DFT results

## NiCu3O6 [C2]
r2SCAN+U results
theoretical density: 5.79 g/cm3

## Ag2InAlO4 [Pbcm]
DFT (r2SCAN) results
formation energy per atom: -1.67 eV/atom

## CdPd9Ni2Te2 [P4/mmm]
DFT (r2SCAN) results
formation energy per atom: -0.21 eV/atom

## Os5Re4B [P-6m2]
the RPA on the bulk modulus (on r2SCAN's orbitals) results
B_0 (RPA): 391 GPa